Calculated properties

We ran DD-PBE0 on HSE06 geometries on a V_O-V_Mg pair in magnesium oxide (space group No. 225) (charge +1, spin 1/2, about C4v symmetry, nucleus: Mg with 6 O at 2.00 to 2.24 Å, 2.24 Å from the atom with the most spin) (remark: the isotropic part lacks core polarization) and found that its isotropic HFCC of magnesium-25 is 5.00 MHz and its ²⁵Mg axial hyperfine parameter b (A∥ = a + 2b) is -0.93 MHz.
We ran HSE06 on a H_i-Mg_Si pair in beta-silicon nitride (space group No. 176) (charge 0, spin 1/2, about Cs symmetry, nucleus: Mg with 4 N at 1.92 to 2.07 Å and 1 H at 2.12 Å, part of the defect, 1.94 Å from the atom with the most spin) (remark: the isotropic part lacks core polarization) and found that its isotropic HFCC of magnesium-25 is 3.53 MHz and its ²⁵Mg axial hyperfine parameter b (A∥ = a + 2b) is -0.15 MHz.
We ran DD-PBE0 on HSE06 geometries on Mg on Al's site next to a vacancy of O in α-Al2O3 (space group R-3c) (charge 0, spin 1/2, about C1 symmetry, nucleus: Mg with 5 O at 1.94 to 2.08 Å, part of the defect, 3.28 Å from the atom with the most spin) (remark: the isotropic part lacks core polarization) and found that its isotropic HFCC of magnesium-25 is -21.3 MHz and its ²⁵Mg axial hyperfine parameter b (A∥ = a + 2b) is -2.17 MHz.
We ran DD-PBE0 on HSE06 geometries on a Mg_Si-As_Si pair in low quartz (silica) (charge 0, spin 1/2, about C1 symmetry, nucleus: Mg with 4 O at 1.81 to 1.92 Å, part of the defect, 1.9 Å from the atom with the most spin) (remark: HSE06, which gave the structure, may spread the hole too far; the isotropic part lacks core polarization) and found that its isotropic HFCC of magnesium-25 is 5.28 MHz and its ²⁵Mg axial hyperfine parameter b (A∥ = a + 2b) is 0.15 MHz.
We ran PBEsol on HSE06 geometries on Mg_Ti in anatase titanium dioxide (charge -1, spin 1/2, about C2v symmetry, nucleus: Mg with 6 O at 2.01 to 2.18 Å, part of the defect, 2.18 Å from the atom with the most spin) (remark: this charge is never the stable one; the isotropic part lacks core polarization) and found that its isotropic HFCC of magnesium-25 is 1.48 MHz and its ²⁵Mg axial hyperfine parameter b (A∥ = a + 2b) is -0.22 MHz.
We ran r2SCAN on HSE06 geometries on Mg_In in bixbyite indium oxide (charge 0, spin 1/2, on the In site with 6 O at a mean 2.19 Å, about C2 symmetry, nucleus: Mg with 6 O at 2.09 to 2.17 Å, part of the defect, 2.09 Å from the atom with the most spin) (remark: a lower, rearranged state exists; the isotropic part lacks core polarization) and found that its isotropic HFCC of magnesium-25 is 3.72 MHz and its ²⁵Mg axial hyperfine parameter b (A∥ = a + 2b) is 0.14 MHz.
When a H_i-Mg_Hf pair in monoclinic hafnium oxide (charge 0, spin 1/2, about C1 symmetry, nucleus: Mg with 6 O at 2.04 to 2.31 Å and 1 H at 2.09 Å, part of the defect, 2.56 Å from the atom with the most spin) is calculated with DD-PBE0 on HSE06 geometries (remark: this charge is never the stable one; the isotropic part lacks core polarization), the isotropic HFCC of magnesium-25 is 1.91 MHz and the ²⁵Mg axial hyperfine parameter b (A∥ = a + 2b) is -0.24 MHz.
When Mg_Si in 4H-silicon carbide (space group No. 186) (4H polytype, charge -1, spin 1/2, on the quasi-cubic site of Si, about Cs symmetry, nucleus: Mg with 4 C at 2.06 to 2.18 Å, part of the defect, 2.18 Å from the atom with the most spin) is calculated with r2SCAN on HSE06 geometries (remark: the isotropic part lacks core polarization), the isotropic HFCC of magnesium-25 is 4.41 MHz and the ²⁵Mg axial hyperfine parameter b (A∥ = a + 2b) is -2.82 MHz.
When Mg on Zn's site next to Zn on Ga's site in InGaZnO4 (space group P2/m) (Ga and Zn ordered in rows, charge 0, spin 1/2, about C1 symmetry, nucleus: Mg with 5 O at 1.96 to 2.10 Å, part of the defect, 2.04 Å from the atom with the most spin) is calculated with PBEsol on HSE06 geometries (remark: the isotropic part lacks core polarization), the isotropic HFCC of magnesium-25 is 1.67 MHz and the ²⁵Mg axial hyperfine parameter b (A∥ = a + 2b) is -0.14 MHz.
When Mg_Ga in beta-gallium oxide (space group No. 12) (charge 0, spin 1/2, on the Ga site with 6 O at a mean 2.00 Å, about C1 symmetry, nucleus: Mg with 6 O at 1.98 to 2.15 Å, part of the defect, 2.15 Å from the atom with the most spin) is calculated with HSE06 (remark: the isotropic part lacks core polarization), the isotropic HFCC of magnesium-25 is 1.95 MHz and the ²⁵Mg axial hyperfine parameter b (A∥ = a + 2b) is -0.28 MHz.